r2SCAN meta-GGA gives the Cu-C pair (Cu on Rh's site and interstitial C) in Rh (space group Fm-3m) (108-site supercell, 2.01 Å apart, sharing 4 host neighbours, C beside 5 Rh) a d$_{min}$(C-Rh) of 1.98 Å.